Formula & Symmetry & Functional & Remark & Mixing energy relative to In$_3$Ga$_3$PAs$_5$ and Al$_3$Ga$_3$PAs$_5$ in the R3 structure [meV atom⁻¹] \\
\hline
Al$_2$InGa$_3$PAs$_5$ & R3, No. 146 & r2SCANh & doubtful: it includes the strain energy of another functional's geometry & -0.744 \\